Calculations on a Zn atom (bonded to 4 O; 3.85 Å from the defect) (the lower in coupling of 2 such) at an O vacancy (charge 0; the missing O was bonded to 4 Zn; nearest metals Zn at 1.3 Å, Zn at 1.7 Å, Zn at 1.8 Å, Zn at 2.9 Å and Zn at 3.5 Å) in a-GaZnO (Ga:Zn = 1:5) with HSE06 on r2SCAN geometries (remark: such values missed their lab check; a learned potential made the glass) yield a C_Q (e²qQ/h) of ⁶⁷Zn of 19.5 MHz. With LAK on r2SCAN geometries, we obtain for a Zn atom (bonded to 4 O; 2.49 Å from the defect) at interstitial H (charge +1; as a hydroxyl; nearest metals Zn at 2.5 Å, Zn at 2.5 Å, Zn at 2.5 Å, Zn at 2.8 Å and Zn at 2.8 Å) in a-GaZnO (Ga:Zn = 1:2) (remark: such values missed their lab check; a learned potential made the glass) a C_Q (e²qQ/h) of ⁶⁷Zn of 18.5 MHz.